Calculated properties

With PBEsol, we obtain for Co2PtCu4 (#160) (under biaxial strain of -3.6% in the (0001) plane) a strain perpendicular to the (0001) plane of 2.790 %. With LDA, we obtain for Sc4InN5 (#166) (under biaxial strain of -2% in the (0001) plane) a strain perpendicular to the (0001) plane of 1.073 %. Calculations on Janus SnSSe (#156) (under biaxial strain of +2.4% in the (0001) plane) with PBE+D3(BJ) yield a strain perpendicular to the (0001) plane of -2.711 %. Calculations on WNbP2Br2 (P-6m2) (-1.6% biaxial strain in the (0001) plane) with rev-vdW-DF2 yield a strain perpendicular to the (0001) plane of 1.103 %. With PBE, we obtain for In3Ga3Al2As8 (#156) (under biaxial strain of +1.2% in the (0001) plane) a strain perpendicular to the (0001) plane of -0.544 %. Calculations on wurtzite GaAs (under biaxial strain of +2.4% in the (0001) plane) with PBE yield a strain perpendicular to the (0001) plane of -0.701 %. Calculations on Zn2SnGeO6 (#146) (under biaxial strain of -4.5% in the (0001) plane) with PBE yield a strain perpendicular to the (0001) plane of 4.059 %. With PBEsol, we obtain for InAlPBi (#160) (under biaxial strain of -3% in the (0001) plane) a strain perpendicular to the (0001) plane of 1.847 %. With PBE, we obtain for ilmenite-type MgTiO3 (under biaxial strain of +1% in the (0001) plane) a strain perpendicular to the (0001) plane of -0.623 %. With PBEsol, we obtain for MnS (R-3m) (-0.8% biaxial strain in the (0001) plane) a strain perpendicular to the (0001) plane of 0.735 %. Calculations on Li2TaNbO6 (#146) (under biaxial strain of -1.2% in the (0001) plane) with PBE yield a strain perpendicular to the (0001) plane of 0.680 %. Calculations on Mo2SSe2Te (#156) (under biaxial strain of -1.5% in the (0001) plane) with PBE+D3(BJ) yield a strain perpendicular to the (0001) plane of 0.616 %. With rev-vdW-DF2, we obtain for h-BN (under biaxial strain of -1.5% in the (0001) plane) a strain perpendicular to the (0001) plane of -0.242 %. With PBEsol, we obtain for CoNiCu2 (#156) (under biaxial strain of -0.8% in the (0001) plane) a strain perpendicular to the (0001) plane of 0.506 %. With PBE+D3(BJ), we obtain for BiSbSe2Te (#160) (under biaxial strain of -1.2% in the (0001) plane) a strain perpendicular to the (0001) plane of 1.311 %. With PBE, we obtain for Ge3Sn3N8 (P-6) (-2.4% biaxial strain in the (0001) plane) a strain perpendicular to the (0001) plane of 0.689 %.